{"formula": "niobium tin tungsten sulfide Nb6SnWS16", "sg": "#6", "xc": "LDA", "remark": "doubtful: it includes the strain energy of another functional's geometry", "energy relative to the composition-weighted average of Nb3WS8 and Nb3SnS8 in their R3m forms [meV/atom]": 36.47}